Computed values

Q: What does r²SCAN give for the (0001) surface of Cu37Ga9Si6 [P3]?
A: The γ_surf is 1.22 J m-2.

Task: estimate the r²SCAN result for the (100) surface of Tl2Sb2O(PO4)2 [P21212].
Answer: γ_surf 0.20 J m-2

Task: estimate the r²SCAN result for the Cs6GaSb4Tl (101) surface [P-1, #2].
Answer: γ_surf 0.11 J m-2

Task: estimate the r²SCAN result for the (01-11) surface of K6O [P-3m1] (remark: perhaps lowered by a distortion).
Answer: γ_surf 0.07 J m-2

Q: What does r²SCAN give for the HfN2Y (100) surface [Fd-3m, #227]?
A: The γ_surf is 1.43 J m-2.

Q: What does GGA-PBEsol give for the BiGeO2Sc2 (001) surface [P4/nmm, #129]?
A: The γ_surf is 0.25 J m-2.

Q: What does r2SCAN+rVV10 give for the Cu2HgSnTe4 (211) surface [I-4, #82]?
A: The γ_surf is 0.48 J m-2.

Task: estimate the r2SCAN+rVV10 result for the B4H7N3O5 (001) surface [P21, #4].
Answer: γ_surf 0.16 J m-2